Calculated properties

compound; space group; system; method; result
Ni2Fe5; No. 12; (1 0 0) face, 4.1 Å slab; r²SCAN; net spin moment 2.3 μ_B/atom
NiAs-type nickel monotelluride; No. 194; (10-10) face, 13.8 Å slab; DFT-LDA; work function 4.9 eV
CuPt-ordered In0.5Ga0.5Sb; No. 160; (11-20) face, 11.4 Å slab; HSEsol; IP 5.0 eV
Al2PtCo; No. 123; Pd_Pt defect, Pd doping level: 25%; GGA-PBEsol; "D(E) averaged from about 0.4 eV below to about 0.4 eV above EF 0.448 states/eV per atom; spin polarization near the Fermi level 3.71 %; cell spin magnetic moment 2.737 μB; largest local spin magnetic moment μ_spin 0.716 μB"